Computed values

| formula | method | TS C···O distance (bond cleavage) [Å] | magnitude of the TS imaginary frequency with the slab atoms held fixed [1/cm] | net QTAIM charge on the adsorbate in the transition state [e] | ZPE correction to Ea,fwd [eV] |
|---|---|---|---|---|---|
| surface reaction CF3C(O)O_ads → CF3CO_ads + O_ads on single-crystal Rh(211) | rev-vdW-DF2 | 1.77 | 340 | -1.06 | -0.08 |